Computed values

three-step thermal ALD of Mo on the Mo(110) surface with sequential Mo(CO)6, O2 and NH3 exposures (doses: 10 Pa for 2 s then 100 Pa for 10 s then 100 Pa for 10 s, with 5 s purges) was studied in a mean-field microkinetic model on rev-vdW-DF2 (worse than guessing on published processes) (remark: this model missed its lab check; the model has no sink for the precursor's carbon, so any that stays limits growth; saturation is unsure, as dense layers rebuild the surface; unlimited, CVD-like growth from an endless supply of gas, with solid MoO2 favoured), where its net growth per cycle of molybdenum at a deposition temperature of 200 °C equals 130 atoms/nm².